First-principles data

Task: estimate the harmonic transition-state theory on optB88-vdW//rev-vdW-DF2 result for the elementary step MoO<sub>2</sub>F* → MoO<sub>2</sub>* + F* on Si-covered Mo(110) with 16.9 preadsorbed Si atoms per nm² (1.12 nm² of surface per periodic cell) (remark: the same calculation in rev-vdW-DF2 missed its lab check on clean surfaces' barriers; the surface itself rearranges; the layer rearranges into a higher form than its reference, and a lower one may exist; an adsorbed state may be short-lived; the barrier may be too high, as the path starts above the reactants' lowest state).
Answer: decadic logarithm of the forward rate coefficient in s⁻¹ at 200 °C 5.1, decadic logarithm of the forward rate coefficient in s⁻¹ at 300 °C 6.5 and decadic logarithm of the forward rate coefficient in s⁻¹ at 400 °C 7.5

Task: estimate the HISS result for H_i in a-In-Ga-Zn-O (In:Ga:Zn = 10:1:1) (simulation cell of 177 atoms, sample ID 7, Fermi level at the conduction band bottom, energies vs. ½H<sub>2</sub>) (remark: a learned potential made the glass; not checked against measurements).
Answer: formation energy at the most stable site in charge state +1 -1.05 eV and most-stable-site formation energy (charge -1, only hydridic H counted at -1) -0.12 eV

Q: What does RPBE//r²SCAN+rVV10 give for the reaction OH(surface) + HBr(g) → Br(surface) + H2O(g) on hydroxylated m-HfO<sub>2</sub>(001) (7.6 bridging OH nm⁻²) after exchange of 5.7 OH nm⁻² for Br (simulation cell with a 1.05 nm² cross-section parallel to the surface) (remark: not checked against measurements)?
A: The ΔE<sub>r</sub> averaged over coverage from 0 to this value is 0.13 eV and the incremental reaction energy, averaged from 3.8 per nm² up to this coverage is 0.43 eV.

Q: What does HSE06//r²SCAN+rVV10 give for the removal of one surface atom as AlCl3(g) on initially bare α-Al2O3(0001), after adsorbing 10.2 HCl per nm² (1.37 nm² cell) (remark: not checked against measurements; a rebuilt layer, which a real surface needn't reach; an upper bound)?
A: The E<sub>removal</sub> (easiest site found, any ligands from the surface) is 0.64 eV.

Q: What does PBEsol give for a perovskite SrTiO<sub>3</sub> supercell of 4 formula units with 2 Sr replaced by Na and 1 O removed (lowest-energy configuration found, zero stress, space group Cm, pseudocubic axes with a ≤ b ≤ c) (remark: not checked against measurements)?
A: The lattice parameter a is 3.726 angstrom, the b-axis lattice constant is 3.925 angstrom, the unit-cell edge length c is 4.033 angstrom, the V<sub>f</sub>.u. is 58.92 Å3, the mean octahedron–anion–octahedron bond angle is 157.2 degrees and the max. cell-angle deviation from 90° is 2.7 degrees.

Task: estimate the RPBE-D3//r²SCAN+rVV10 result for W(CO)<sub>6</sub> adsorption on Si(100)-2×1 with a single H on each atom of every dimer (intact molecule, surface coverage 0.85 nm^-2) (remark: not checked against measurements).
Answer: adsorbate binding energy E<sub>b</sub> (more negative = stronger binding) -0.41 eV

Task: estimate the PBE0-D3(BJ)//ωB97X-D3(BJ) result for the electron-induced cleavage of a free ZrCl(OH) molecule into neutral ZrCl, the OH⁺ fragment ion and 2 outgoing electrons (remark: not checked against measurements; a ground state's spin is unsure).
Answer: thermochemical threshold at 0 K 18.46 eV

Q: What does r2SCAN give for an In atom (bonded to 5 O at 2.10 to 2.52 Å) in underdense amorphous InGaZnO<sub>4</sub> of density 4.75 g/cm³ (undefected host, quenched structure no. 1) (remark: such values missed their lab check, which had only other elements; a learned potential made the glass; the sign means little, as η is near 1)?
A: The QCC C_Q for In-115 is -127 MHz and the quadrupolar asymmetry parameter η<sub>Q</sub> is 0.92.